Simulation summary

Au, vacancy-mediated ruthenium diffusion on the gold sublattice by r2SCAN meta-GGA → energy barrier for three-dimensional migration 1.10 eV, energy of the highest-lying transition state in which the impurity atom moves 1.10 eV, Q (diffusion) 1.55 eV, E_f^vac 0.46 eV, impurity-vacancy binding energy (positive for attraction) 0.02 eV
Tb2Rh3Sn5 (Cmc21), (001) surface, ending in Sn over Rh (out of RhSn) and Rh by r2SCAN meta-GGA → work function 4.42 eV
orthorhombic Ca2Sb2O7 (Imma), missing oxygen atom, Wyckoff position 8h (0, 0.09, 0.27) by DD-RSH-CAM (remark: further charges may be stable) → (0/2+) CTL above the VBM 3.60 eV, (0/2+) CTL below the CBM 1.84 eV
O1-NiO2, chlorine on the oxygen site by r2SCAN+rVV10 with HSE06 band edges → PL FWHM (300 K, hole capture, initial charge 0) 0.33 eV
tetragonal Ge3O4 (P42/mbc) by r2SCAN meta-GGA → calculated energy band gap 2.52 eV
cubic BN, carbon on the nitrogen site complexed with beryllium on the boron site by HSE06 hybrid DFT (remark: shallow levels aren't counted) → maximum stable charge 0 e, lower limit of the stable charge-state range -2 e
orthorhombic zirconium iron silicide ZrFeSi (101) surface (Pnma), outermost layer ZrSi, subsurface Zr by r2SCAN meta-GGA → work function 3.52 eV
m-ZrO2, cobalt on the zirconium site, under the most favorable growth conditions for the defect by r2SCAN with HSE06 band edges → formation energy with the Fermi level at midgap 1.39 eV
MnP-type NiGe, dilute limit of W doping by r2SCAN meta-GGA (remark: it replaces Ni; with a chemical potential of -0.53 eV for the replaced atom) → solution enthalpy referenced to the pure solute element 1.50 eV
orthorhombic gold oxide Au2O3 (101) surface (Fdd2), outermost layer AuO, subsurface O, from the bulk band edges by r2SCAN meta-GGA → electron affinity χ 5.03 eV
cubic tungsten nitride WN2 (Fd-3m), sulfur on the nitrogen site by r2SCAN with HSE06 band edges (remark: further charges may be stable) → (0/+) CTL above the VBM 1.37 eV, (0/+) CTL below the CBM 0.00 eV
ramanite-(Rb) (RbB5O6(OH)4·2H2O), (100)-oriented surface, outermost layer H, subsurface O, O (out of O2H), OH (out of O2H), B, B and O, from the bulk band edges by HSE06 hybrid DFT → electron affinity χ 1.05 eV